{"formula": "isolated Ru adatom on a pseudomorphic Pd monolayer on Cu(100)", "xc": "transition-state theory on RPBE with r2SCAN+rVV10's prefactor", "remark": "not checked against measurements; the adatom is metastable, as it's lower once it enters or rearranges the surface; the adatom is partly embedded, or the surface buckles under it; probably depends on the cell's size; the added element's arrangement is assumed; the prefactor is assumed, and may be tenfold off", "exchange frequency per pathway with a surface atom at 25 °C [s⁻¹]": 0.84, "exchange frequency per pathway with a surface atom at 100 °C [s⁻¹]": 290, "exchange frequency per pathway with a surface atom at 250 °C [s⁻¹]": 230000, "exchange frequency per pathway with a surface atom at 400 °C [s⁻¹]": 9e+06}